Simulation summary

FeGe2 (I4/mcm), (112) surface | r2SCAN meta-GGA | surface energy σ: 1.17 J/m^2
GaSi$_3$O$_3$N$_3$ (P$\bar{6}$m2) | G0W0 from r2SCAN (with r2SCAN's spin-orbit coupling added) | computed lowest direct G₀W₀ quasiparticle gap including SOC: 3.17 eV | computed ΔE$_g$ (direct minus fundamental, SOC-corrected G0W0): 0.28 eV
ZnGa$_2$Ge$_2$Te$_2$S (P$\bar{3}$m1) | r2SCAN+rVV10 | enthalpy of formation: -0.41 eV atom⁻¹
MnAl$_3$As$_4$ (P$\bar{4}$3m) | r2SCAN meta-GGA | density: 3.92 g/cm3 | signed distance to the hull of all other phases (positive above): 116 meV per atom | crystal binding energy relative to isolated atoms: 3.65 eV atom⁻¹ | DOS(E$_F$): 0.33 per eV per atom
MnAl$_2$Ge (Cmcm) | r2SCAN meta-GGA | density: 5.06 g/cm3 | signed distance to the hull of all other phases (positive above): 103 meV per atom | crystal binding energy relative to isolated atoms: 3.67 eV atom⁻¹ | DOS(E$_F$): 0.15 per eV per atom
Rb$_2$Ge$_2$Se$_5$ (Cm) | r2SCAN+rVV10 | density: 3.86 g/cm3 | crystal binding energy relative to isolated atoms: 3.36 eV atom⁻¹ [experiment: Rb2Ge2Se5 (phase not stated): density = 4.04 g/cm³ (calculated from X-ray cell)]
MoTeS (Pnnm) | r2SCAN+rVV10 | bulk elastic modulus: 47 GPa
Mg$_8$Hf$_3$BiN$_2$ (P$\bar{3}$m1) | DFT (PBEsol) | elastic shear modulus: 26 GPa | E: 69 GPa